Simulation summary

* barium strontium calcium oxide Ba₂SrCaO₄ in P4/mmm: SevenNet-0 (machine-learned potential) ΔE_f -2.59 eV atom⁻¹
* tantalum monoboride in Cmcm: r2SCAN-L (remark: doubtful: it includes the strain energy of another functional's geometry) ΔE_f -0.80 eV atom⁻¹
* PbSnCdBeAs₄ in I-4: MACE-MPA-0 (machine-learned potential) ΔE_f -0.06 eV atom⁻¹
* GaZnNO in Pmc2₁: DFT-PBEsol ΔE_f -1.03 eV atom⁻¹
* Co₆Al₃Ga₅ intermetallic in Pm: DFT-PBEsol ΔE_f -0.39 eV atom⁻¹
* lead sesquioxide in Pnma: DFT-r2SCAN ΔE_f -1.05 eV atom⁻¹; vs experiment: Pb2O3 (P21/c): formation enthalpy -491.7 kJ/mol (298 K)
* ZnIr₂Sn₂ intermetallic in P-3m1: DFT-PBEsol ΔE_f -0.20 eV atom⁻¹
* Sc₃Pd₂In₃ intermetallic in P-62m: PET-MAD-S 1.6 (machine-learned potential) ΔE_f -0.79 eV atom⁻¹